Computed values

- W2V2S7Se [Cm]: r²SCAN+D3(BJ) cell parameter a 25.20 Å, cell parameter along the b axis 3.187 Å, lattice parameter c 5.516 Å
- orthorhombic InGaAs2 [Pmm2, No. 25], S-for-As substitution (SAs) (next to 3 Ga and 1 In), substitution level 1/12: r2SCAN cell parameter a 4.186 Å, cell parameter along the b axis 12.57 Å, lattice parameter c 5.855 Å, mean dopant–neighbour distance over the 4 closest atoms 2.537 Å, relative change in volume per atom 0.670 %
- monoclinic neodymium metaborate [C2/c, No. 15], La-for-Nd substitution (LaNd), substitution level 1/4: PBEsol cell parameter a 9.778 Å, cell parameter along the b axis 8.061 Å, lattice parameter c 6.369 Å, mean dopant–neighbour distance over the 10 closest atoms 2.573 Å, relative change in volume per atom 1.120 %
- monoclinic Zr8N2O [C2/m, No. 12]: r2SCAN cell parameter a 10.29 Å, cell parameter along the b axis 7.686 Å, lattice parameter c 4.879 Å, volumetric mass density 6.658 g/cm^3, average distance from each atom to its closest neighbor 2.213 Å, lattice angle β of the conventional cell 91.24 degrees